Calculated properties

PBEsol gives InTe2 (P-3m1) (+1% isotropic strain within the (10-10) plane) a mean atomic volume of 30 Å³/atom.
HSE06 gives chalcopyrite CdSnP2 (I-42d) (shear strain of +1.8% between the [110] and [001] directions) a ⟨d_NN⟩ of 2.528 Å, a shortest P–neighbor distance in the first coordination shell of 2.509 Å and a longest center-to-vertex distance in the P coordination polyhedron of 2.588 Å.
PET-MAD-S 1.6 (machine-learned potential) predicts that InGa3B3As7 (R3m) (remark: without LO-TO splitting) has a highest optical phonon frequency at Γ of 651 1/cm.
vdW-DF2 gives Pt5Ni (P4/mmm) (non-spin-polarized) a mean density of states in a window of roughly ±0.4 eV centred on E_F of 1.569 states/eV per atom.